Computed values

According to r2SCAN+rVV10, monoclinic Ba2Ag2US5 [C2/m] has a volume of 25 Å³/atom.

According to r2SCAN meta-GGA, double perovskite Ba2ScTaO6 [Fm-3m] has an electron effective mass m* of 0.66 m_e.

According to r2SCAN meta-GGA, BaBiVO5 [P-1] has a modulus of rigidity of 22.2 GPa, an E of 54.1 GPa, a Poisson ratio of 0.22, a mass per unit volume of 5.74 g/cc, a bulk modulus of elasticity of 29.2 GPa and an A_U of 3.3.

According to r2SCAN+rVV10, hexagonal TaWSe4 [P-6m2] has a principal component of the electric field gradient at the tantalum site of -17.1 ×10²¹ V/m², an EFG asymmetry parameter η at the Ta site of 0.00, a magnitude of the Ta quadrupole coupling constant of 1310 MHz, a highest Ta NQR frequency of 281 MHz, a principal component of the electric field gradient at the tungsten site of -19.2 ×10²¹ V/m² and an EFG asymmetry parameter η at the W site of 0.00.

According to r2SCAN+SOC, Rb2AgHCl6 [P21/c] has a r²SCAN bandgap including SOC of 1.30 eV.

According to HSE06 hybrid DFT, trigonal ordered Ba0.5Ca0.5Fe2O4 [P-31m] has a computed E_g^dir of 4.74 eV.

At the r2SCAN+rVV10 level, triclinic C6H14O2S2 [P-1] shows a first-neighbor distance r(C–H) of 1.09 angstrom and a first-neighbor distance r(O–S) of 1.51 angstrom.

At the r2SCAN+rVV10 level, triclinic C6H6FeN3O2S [P-1] shows an average atomic basin volume of iron from Bader analysis of 10.9 Å3, an average atomic basin volume of carbon from Bader analysis of 10.1 Å3, an average atomic basin volume of oxygen from Bader analysis of 16.2 Å3, an average atomic basin volume of nitrogen from Bader analysis of 13.5 Å3, an average atomic basin volume of hydrogen from Bader analysis of 6.3 Å3 and an average atomic basin volume of sulfur from Bader analysis of 24.2 Å3.

According to r2SCAN+rVV10, Cs3Sc3NpS8 [R-3m] has a volume of 28 Å³/atom.

At the HSE06 hybrid DFT level, triclinic C28H24CoN4O10 [P-1] shows a computed band gap of 2.8 eV.

According to r2SCAN meta-GGA, ScCoAs2 [P4/nmm] has a reflectivity at 450 nm of 50 %, a reflectivity at 550 nm of 56 %, a reflectivity at 633 nm of 60 % and a reflectivity at 650 nm of 60 %.

According to r2SCAN meta-GGA, orthorhombic V2Zn [Fmmm] has a V–V nearest-neighbor distance of 2.54 angstrom and a Zn–Zn nearest-neighbor distance of 2.54 angstrom.

At the r2SCAN meta-GGA level, monoclinic Cu2ZnSiTe2Se2 [C2] shows an electron effective mass m_n* (density of states) of 0.13 m_e, an effective DOS N_c (T = 300 K) of 1.2e+18 per cm³, an energy separation to the next conduction band of 0.82 eV, a m_h of 0.64 m_e, a hole density-of-states effective mass of 1.3 m_e and a N_V (300 K) of 3.7e+19 per cm³.

At the r2SCAN+rVV10 level, CsK2LaBr6 [R3] shows an ab-plane hole mass of 15 m_e and a hole mass parallel to the c-axis of 19 m_e.

According to r2SCAN+U, rhombohedral ScIn2VO6 [R3] has a n(Sc 3d) per atom summed over filled states of 1.2, a DOS-weighted average of E − E_VBM over occupied Sc 3d states of -4.35 eV, a n(In 5s) per atom summed over filled states of 0.5, a DOS-weighted average of E − E_VBM over occupied In 5s states of -6.45 eV, a n(In 5p) per atom summed over filled states of 0.7 and a DOS-weighted average of E − E_VBM over occupied In 5p states of -4.76 eV.

At the r2SCAN meta-GGA level, monoclinic KEr(SO4)2 [P21/c] shows an effective mass of electrons at an angle of 8° to the normal of the ab plane of 2.0 m_e, an electron effective mass along a direction 8° from [100] of 4.4 m_e and an electron m* (∥ b) of 6.9 m_e.

According to r2SCAN meta-GGA, trigonal Rb2MnFeH6 [P-3m1] has a m_e* in the ab plane of 1.9 m_e and a m_e*[001] of 0.57 m_e.

At the r2SCAN meta-GGA level, tetragonal SrRhGeSi2 [I4mm] shows a modulus of rigidity of 43.7 GPa, an E of 114 GPa, a Poisson ratio of 0.31, a mass per unit volume of 5.66 g/cc, a bulk modulus of elasticity of 98.6 GPa and an A_U of 0.16.

At the r2SCAN meta-GGA level, tetragonal YNb2Al4 [I4/mmm] shows a bulk modulus K of 120 GPa.

According to r2SCAN meta-GGA, tetragonal Cu2ZnO4 [I41/amd] has a first-neighbor distance r(Cu–O) of 1.83 angstrom and a first-neighbor distance r(Zn–O) of 1.96 angstrom.

At the r2SCAN meta-GGA level, Mg3HfFe8 [R3m] shows a Mg-site μ_spin magnitude (incl. SOC) of 0.16 μB, a Hf-site μ_spin magnitude (incl. SOC) of 0.62 μB, a Fe-site μ_spin magnitude (incl. SOC) of 2.65 μB and a total spin moment (SOC included) of 18.63 μB per formula unit.

According to r2SCAN meta-GGA, orthorhombic CrFeIr2 [Pmmm] has a first-neighbor distance r(Fe–Ir) of 2.63 angstrom and a first-neighbor distance r(Cr–Ir) of 2.65 angstrom.

At the r2SCAN meta-GGA level, orthorhombic YAuGe [Imm2] shows a first-neighbor distance r(Au–Ge) of 2.56 angstrom, a first-neighbor distance r(Y–Ge) of 3.06 angstrom and a first-neighbor distance r(Y–Au) of 3.08 angstrom.

According to r2SCAN+rVV10, hexagonal La3Au2Sb3 [P63/mmc] has a n(Sb 5s) per atom summed over filled states of 1.5, an occupied Sb 5s band center relative to the Fermi level of -9.75 eV, a n(Sb 5p) per atom summed over filled states of 3.7 and an occupied Sb 5p band center relative to the Fermi level of -2.73 eV.

At the r2SCAN meta-GGA level, trigonal KTlTcF6 [P-31c] shows an electron effective mass m_n* (density of states) of 19 m_e, an effective DOS N_c (T = 300 K) of 2e+21 per cm³, an energy separation to the next conduction band of the same spin of 0.00 eV, a m_h of 14 m_e, a hole density-of-states effective mass of 14 m_e and a N_V (300 K) of 1.3e+21 per cm³.

At the r2SCAN meta-GGA level, orthorhombic TiTa5Mo6 [Immm] shows a ρ × λ (worst axis) of 7.99 ×10⁻¹⁶ Ω m².

According to r2SCAN meta-GGA, tetragonal UCoP2 [P4/nmm] has a net magnetization of 0.7 μB/atom.

According to HSE06 hybrid DFT, orthorhombic Ca3Fe2N4 [Imm2] has a computed E_g^dir of 2.13 eV.

At the r2SCAN meta-GGA level, tetragonal NbB2 [I41/amd] shows a ħω_p (intraband, unscreened) of 8.23 eV, a smallest eigenvalue of the unscreened plasma frequency tensor of 7.89 eV, a lowest plasmon energy of 23.88 eV, a localized surface plasmon resonance quality factor −ε_1/ε_2 at 633 nm of 1.6, an α_s (opaque sample) of 23 % and a luminous transmittance T_lum for a 10 nm thin film of 29 %.

According to r2SCAN+rVV10, monoclinic Rb2PmDySe4 [P2/m] has a ΔE(VB1–VB2) of 0.00 eV.

At the r2SCAN meta-GGA level, triclinic CsBe2(HPO4)(PO4) [P-1] shows a computed E_g^dir of 6.44 eV.

According to r2SCAN+U, CrSn(BO3)2 [P-1] has a hole effective mass at 5° from the normal to the bc plane of 15 m_e and a hole effective mass at 13° from the c axis of 39 m_e.